First-principles data

Crystal & System & Functional & Remark & Ga 2p core-level binding energy shift relative to the Ga average in the defect-free film [eV] \\
\hline
low-density a-InGaZnO4 (ρ = 4.75 g/cm³) & Ga atom (neighbours O at 1.80, 1.83 and 1.89 Å; H at 1.57 Å; nearest metal Zn at 2.72 Å; 1.57 Å from the defect) at an O vacancy holding two H (charge 0; as two H on metals; the missing O was bonded to 2 In and 1 Ga; nearest metals Ga at 1.9 Å, In at 2.3 Å, In at 2.3 Å, In at 3.5 Å and Zn at 4.0 Å) & r2SCAN ΔSCF & not checked against measurements; a learned potential made the glass & -0.18 \\